First-principles data

α-cristobalite SiO$_{2}$(101) surface with 4.9 Cl atoms per nm², one impact of a neutral 25 eV Ar atom, θ = 0°, impact point 0.1 Å from the uppermost Si atom, impact parameter 0.79 Å to an Cl at +1.9 Å and 0.10 Å to an Si at 0 Å relative to the top, T$_{s}$ = 0 K
functional: r2SCAN molecular dynamics
remark: one trajectory, not a mean
greatest depth of the Ar (below the host's highest atom, negative above it): -1.57 Å
closest approach of the projectile to any Cl atom: 1.73 Å
closest approach of the projectile to any O atom: 2.36 Å
closest approach of the projectile to any Si atom: 2.46 Å
greatest recoil energy of any of the slab's Si atoms: 1.53 eV
greatest recoil energy of any of the slab's O atoms: 1.95 eV